{"compound": "F4MnTl", "space_group": "C2/c", "method": "r²SCAN+U", "calculated minimum direct energy gap [eV]": 2.06}
{"compound": "ordered Rb0.6Na0.4LuO2", "space_group": "P-1", "method": "DFT-HSE06", "calculated minimum direct energy gap [eV]": 4.83}
{"compound": "K2P2Pd", "space_group": "Cmcm", "method": "HSEsol", "calculated minimum direct energy gap [eV]": 1.93, "crystallographic density Dx [g cm⁻³]": 3.18, "formation energy with respect to competing phases [meV/atom]": -97, "measured": "density = 3.142 g/cm³ (K2PdAs2 type, X-ray)"}
{"compound": "B4O11P2", "space_group": "Cm", "method": "DFT-r2SCAN", "calculated minimum direct energy gap [eV]": 7.37}
{"compound": "O5PdRb2U", "space_group": "P4/mmm", "method": "DFT-HSE06", "calculated minimum direct energy gap [eV]": 2.93}
{"compound": "Ba2LaO6V", "space_group": "Cmc2_1", "method": "DFT-HSE06", "calculated minimum direct energy gap [eV]": 4.36}
{"compound": "NaLuW (NaLuW2O8)", "space_group": "C2/c", "method": "DFT-HSE06", "calculated minimum direct energy gap [eV]": 5.02}
{"compound": "BiGeTe3", "space_group": "P-31m", "method": "DFT-HSE06", "calculated minimum direct energy gap [eV]": 0.83}
{"compound": "Cl2Nd2O7Ta2", "space_group": "C2/m", "method": "DFT-HSE06", "remark": "4f levels left out", "calculated minimum direct energy gap [eV]": 4.72}
{"compound": "caesium trifluoride (CsF3)", "space_group": "R-3m", "method": "PBE0", "calculated minimum direct energy gap [eV]": 5.24, "crystallographic density Dx [g cm⁻³]": 3.85}
{"compound": "ordered Na1.5Li0.5WO4", "space_group": "R-3m", "method": "DFT-HSE06", "calculated minimum direct energy gap [eV]": 6.80, "crystallographic density Dx [g cm⁻³]": 5.20, "formation energy with respect to competing phases [meV/atom]": 29}
{"compound": "CuN2P", "space_group": "I-42d", "method": "r²SCANh", "calculated minimum direct energy gap [eV]": 3.31, "crystallographic density Dx [g cm⁻³]": 5.33}
{"compound": "CuI3K", "space_group": "C2/m", "method": "DFT-HSE06", "calculated minimum direct energy gap [eV]": 0.73}
{"compound": "Li3Bi", "space_group": "Pm-3n", "method": "DFT-PBE", "calculated minimum direct energy gap [eV]": 0.35}
{"compound": "magnesium aluminium hydride (MgAl2H8)", "space_group": "C2", "method": "DFT-HSE06", "calculated minimum direct energy gap [eV]": 4.66}
{"compound": "KAlCr2O8", "space_group": "C2/m", "method": "DFT-HSE06", "calculated minimum direct energy gap [eV]": 3.78}